Simulation summary

EuGa2(SeO3)4 (space group P2/m, #10) | r2SCAN | average QTAIM atomic volume of Eu 19.0 Å3 | average QTAIM atomic volume of Ga 6.9 Å3 | average QTAIM atomic volume of Se 14.6 Å3 | average QTAIM atomic volume of O 14.4 Å3
CsZn4As3 (space group P4/mmm, #123) | r2SCAN | average QTAIM atomic volume of Cs 36.6 Å3 | average QTAIM atomic volume of Zn 15.0 Å3 | average QTAIM atomic volume of As 29.8 Å3